DFT results

## KTbGeS4 in P21
r²SCAN+rVV10 results
remark: 4f levels left out
spontaneous polarisation: 11.1 μC/cm²
switching barrier upper bound: 10.9 meV/atom
polar well depth upper bound: 10.9 meV/atom
ideal switching field upper bound: 9.9 MV/cm
non-polar reference's energy above the crystal: 10.9 meV/atom

## ordered ZnTe$_{0.5}$Se$_{0.5}$ in No. 115, inner-shell 2p electrons of Zn atoms, reference: zinc, in space group 194
r2SCAN results
binding energy from the valence band top: 1021.53 eV
binding energy shift: -0.27 eV
initial state part of the shift: -1.26 eV
screening part of the shift: 0.99 eV

## BaAlBO$_{3}$F$_{2}$ in No. 190, hole-type charge carriers
r²SCAN + spin-orbit coupling results
remark: The holes are so heavy that they may hop rather than move in bands, which the calculation assumes
Seebeck coefficient at 600 K (doping 1e+18 per cm³): 846 μV/K
Seebeck coefficient at 600 K (doping 1e+19 per cm³): 647 μV/K
Seebeck coefficient at 600 K (doping 1e+20 per cm³): 449 μV/K
Seebeck coefficient at 600 K (doping 1e+21 per cm³): 248 μV/K

## NbSeO$_{5}$ in No. 1
r²SCAN+rVV10 and r²SCAN results
remark: signs depend on the cell's orientation
piezoelectric strain coefficient (d21): 1.8 pC/N
piezoelectric strain coefficient (d22): 9.3 pC/N
piezoelectric strain coefficient (d23): 1.6 pC/N
piezoelectric strain coefficient (d24): -5.1 pC/N
piezoelectric strain coefficient (d25): 4.5 pC/N
piezoelectric strain coefficient (d26): 11.1 pC/N

## WCaON$_{2}$ in No. 1
r²SCAN + spin-orbit coupling results
remark: The undoped crystal's own electrons and holes change the coefficient by 10 μV/K or more up to 10¹⁸ per cm³ at 900 K, and the second set's often at heavier doping and lower temperature too. Those values hang on the gap, and on giving electrons and holes the same relaxation time. r2SCAN usually makes a gap too narrow. HSE06 gives these bands a gap of 1.62 eV
undoped Seebeck coefficient (600 K): -120 μV/K
undoped Seebeck coefficient (900 K): -84 μV/K

## BiSrBaSbO$_{6}$ in No. 2
r2SCAN results
electron Frohlich coupling: 1.78
electron polaron binding: 103 meV
electron polaron mass: 0.57 m_e
hole Frohlich coupling: 2.90
hole polaron binding: 171 meV
hole polaron mass: 2.0 m_e

## TaGaSr$_{2}$O$_{6}$ in No. 12, 300 K
r2SCAN results
lattice thermal conductivity (a): 4.5 W/(m K)
lattice thermal conductivity (b): 4.6 W/(m K)
lattice thermal conductivity (c): 5.0 W/(m K)

## BaSr3Si2 in Pmc21, electrons
HSE06 + spin-orbit coupling results
highest power factor over relaxation time (with a coefficient of at least 100 microvolt per K, 300 K): 2.5 ×10¹⁰ W/(m K² s)
highest power factor over relaxation time (with a coefficient of at least 100 microvolt per K, 600 K): 6.8 ×10¹⁰ W/(m K² s)
highest power factor over relaxation time (with a coefficient of at least 100 microvolt per K, 900 K): 19 ×10¹⁰ W/(m K² s)

## monoclinic Cu2SiS3 in Cc
r2SCAN results
electron Frohlich coupling: 0.361
electron polaron binding: 17 meV
electron polaron mass: 0.73 m_e
hole Frohlich coupling: 0.384
hole polaron binding: 18 meV
mean longitudinal polar phonon: 47 meV

## AuRh$_{2}$La$_{2}$ in No. 65
r2SCAN results
highest phonon energy: 20 meV

## triclinic Er6CoBr10 in P-1, #2, T = 300 K
r²SCAN+rVV10 results
frequency below which heat is carried in 100 nm grains (50%): 27 cm-1
frequency below which heat is carried in 100 nm grains (90%): 77 cm-1

## Na2Cd(SO4)2 in C2/c, holes
HSE06 + spin-orbit coupling results
Seebeck coefficient at 600 K (doping 1e+18 per cm³): 755 μV/K
Seebeck coefficient at 600 K (doping 1e+19 per cm³): 557 μV/K
Seebeck coefficient at 600 K (doping 1e+20 per cm³): 358 μV/K
Seebeck coefficient at 600 K (doping 1e+21 per cm³): 161 μV/K

## Cr$_{12}$Ga$_{2}$Zn$_{3}$S$_{24}$ in No. 119
r2SCAN results
rms displacement along one axis at 298 K (Zn): 0.088 Å
rms displacement along one axis at 298 K (Ga): 0.079 Å
rms displacement along one axis at 298 K (Cr): 0.075 Å
rms displacement along one axis at 298 K (S): 0.078 Å

## RbSr$_{4}$B$_{3}$O$_{9}$ in No. 40
r2SCAN results
isochoric specific heat at 298 K: 0.491 J/(g K)

## ordered InSb$_{0.5}$P$_{0.5}$ in No. 122
r²SCAN+rVV10 results
rms displacement at 298 K (In, c): 0.114 Å
rms displacement at 298 K (In, perpendicular to c): 0.114 Å
rms displacement at 298 K (Sb, c): 0.111 Å
rms displacement at 298 K (Sb, perpendicular to c): 0.106 Å
rms displacement at 298 K (P, c): 0.101 Å
rms displacement at 298 K (P, perpendicular to c): 0.105 Å

## Nb$_{2}$SbO$_{7}$F in No. 65, electron carriers
r²SCAN + spin-orbit coupling results
highest power factor over relaxation time (300 K): 17 ×10¹⁰ W/(m K² s)
highest power factor over relaxation time (600 K): 40 ×10¹⁰ W/(m K² s)
highest power factor over relaxation time (900 K): 61 ×10¹⁰ W/(m K² s)